Computed values

a shorted capacitor of polar (Pca21) Hf0.5Zr0.5O2 (001) between W(110) electrodes, 8 cation planes thick, ordered alloy, bcc W strained to fit the film, abrupt single-domain model, polarization counted from cubic fluorite, with 1/6 O added for each outermost cation at its top interface, polarized toward the top interface, planes counted from the interface that the polarization points away from by r2SCAN+rVV10 (remark: not checked against measurements) => density of states at the Fermi level in cation plane 7 0.0076 per eV per cation, density of states at the Fermi level in cation plane 8 0.18 per eV per cation
Ru(CH2CHCH) on Ru(0001) by rev-vdW-DF2 => shortest bond from adsorbate Ru to surface Ru 2.32 Å, shortest bond from adsorbate C to surface Ru 2.02 Å, shortest bond from adsorbate H to surface Ru 1.89 Å, longest C-H bond length within the adsorbate 1.19 Å, longest C-C bond length within the adsorbate 1.46 Å, Ru-C bond length within the adsorbate 2.07 Å
substrate-free HfO2 film 6 cation layers thick, cut parallel to the (-111) plane of the monoclinic P21/c crystal, 2×1 cell, bare, doped with 1 Si for Hf per 87 Å² cell, dopants in the middle layers by r2SCAN+rVV10 (remark: not checked against measurements) => mean effective coordination number of Si 3.9, mean bond length of Si 1.680 Å, mean Bader charge of Si 3.18 e, mean change in the bond vectors far from the dopants 0.04 Å
NH2/NH-terminated amorphous Si3N4 (4.3 NH2/nm², 4.3 NH/nm²), reaction [C5H7O2]* + RuO4 → [C5H7O2]O2RuO2* at a full inhibitor layer of acetylacetone (enol) (bound by Hacac + NH2* → C5H7O2* + NH3; 3.4 per nm²), 10 Pa gas pressure, 1.16 nm² cell by transition-state theory on r2SCAN+rVV10 (remark: not checked against measurements; its edge-sharing tetrahedra may be unusually reactive; one patch of a glass that a learned potential made; the product can fall back, so it assumes a further step that takes 1 s; the slab has a lower form; with estimated vibrations) => log10 of the net rate per site in s⁻¹, ignoring competing reactions (150 °C) 3.3, log10 of the net rate per site in s⁻¹, ignoring competing reactions (250 °C) 2.8, log10 of the net rate per site in s⁻¹, ignoring competing reactions (350 °C) 1.8
gaseous TiEt2 by PBE0-D3(BJ) => energy of the broken-symmetry singlet relative to the triplet 31.9 kJ/mol
antiparallel PtS2 bilayer undergoing an interlayer translation from the AbC AcB to the AbC BaC registry, out-of-plane pressure of 1 GPa, stacking labeled bottom to top, anions in uppercase by r2SCAN+rVV10 (remark: not checked against measurements) => lattice constant (fixed at the lone layer's) 3.527 Å, change in the electrostatic potential step (vacuum above minus below) -235.4 mV, switchable 2D polarization (half the magnitude of the change in the vertical dipole per area) 1.042 pC/m, sliding barrier 31.32 meV per unit cell, sliding barrier per area 2.906 meV/Å², peak interlayer shear stress 720 MPa
Al(C2H5)I2* on Al-terminated Al3Ti(110) by detailed balance with unit sticking on RPBE//rev-vdW-DF2 (remark: the same calculation in rev-vdW-DF2 missed its lab check on binding energies) => log10 of the desorption rate constant in s⁻¹ (200 °C) 8.4, log10 of the desorption rate constant in s⁻¹ (300 °C) 10.0, log10 of the desorption rate constant in s⁻¹ (400 °C) 11.1
gas-phase ion-pair formation e⁻ + ReO3Me → ReO3⁻ + CH3⁺ + e⁻ by B2GP-PLYP-D3(BJ)//ωB97X-D3(BJ) (remark: not checked against measurements) => thermochemical threshold energy at 0 K 9.93 eV
model native oxide of Cu: Cu2O(100), bridging OH coverage 5.6 per nm², reaction O-H* + Hf(NO3)4 → O-Hf(NO3)3* + HNO3, in-plane cell area 1.43 nm² by r2SCAN+rVV10 => length of the new Hf-O bond in the product 1.88 Å
CH2CHOH on Rh(111) by rev-vdW-DF2 => shortest bond from adsorbate C to surface Rh 2.10 Å, shortest bond from adsorbate O to surface Rh 2.27 Å, C-H bond length within the adsorbate 1.10 Å, C-C bond length within the adsorbate 1.47 Å, C-O bond length within the adsorbate 1.44 Å, O-H bond length within the adsorbate 0.98 Å
the gas-phase dissociative electron attachment e⁻ + InH2I → InHI⁻ + H by B2GP-PLYP-D3(BJ)//ωB97X-D3(BJ) (remark: not checked against measurements) => thermochemical threshold energy at 0 K 0.47 eV
H-terminated Si(111) with one H per top-layer Si atom, etch step (*Si)SiF3 + HCl(g) → *SiH + SiClF3(g) (HCl breaking the last Si-Si back bond; once the site has reacted with 2 HF), 1.15 nm² slab cell by HSE06-D3(BJ)//r2SCAN+rVV10 (remark: not checked against measurements) => adsorption energy before reaction (negative if bound) -0.23 eV, reaction energy (from the separated reactants to the separated products, at the best site found) -1.06 eV
a-SiCN:H with 39 at.% H (modeled as Si36N22C28H54), reaction Si-N + CH3OH → Si-OCH3 + H-N of one molecule with one Si-N bond, attack at Si bearing 1 N and 3 C, one 1.77 Å bond chosen as representative, leaving N attached to 3 Si with its other bonds 113° and 119° from it by transition-state theory on r2SCAN+rVV10 (remark: not checked against measurements; the glass is a bond-switching model; may be several orders of magnitude too high; no tunnelling or back reaction) => log10 of the rate constant in s⁻¹ (once the molecule is beside the bond, 25 °C) -19.9, log10 of the rate per bond in s⁻¹ (in equilibrium with the gas at 1 bar, 25 °C) -22.4
SiBCN glass (H atomic fraction 8%, model stoichiometry Si28B24N54C8H10), reaction B-N + HF → B-F + H-N of one molecule with one B-N bond, at one 1.44 Å bond picked for a low transition state, with the attacked B bonded to 3 N, and the leaving N to 1 H, 1 B and 1 Si at angles of 116° and 118° to the bond, at the transition state by r2SCAN+rVV10 (remark: the glass is a bond-switching model; the highest of 2 saddles; the attacked bond doesn't fully break) => imaginary wavenumber with the rest of the glass held still 272 cm-1, distance from the attacked B to the leaving N 1.49 Å, distance from the attacked B to the molecule's F 2.49 Å, distance from the molecule's F to the transferred H 1.09 Å, distance from the leaving N to the transferred H 1.47 Å
(Mg, Hf) co-doped layered hexagonal AlN with 8.33% Mg and 8.33% Hf on the cation sites, layers held flat, fully relaxed, single Al40Mg4Hf4N48 SQS by r2SCAN+rVV10 => effective coordination number of Al 4.5, mean bond length of Al 1.953 Å, effective coordination number of Mg 4.9, mean bond length of Mg 2.081 Å, effective coordination number of Hf 4.8, mean bond length of Hf 2.072 Å
gas-phase dissociation SiMeCl3 → SiCl3 + CH3 by CCSD(T)//ωB97X-D3(BJ) (remark: not checked against measurements) => bond dissociation energy at 0 K 4.02 eV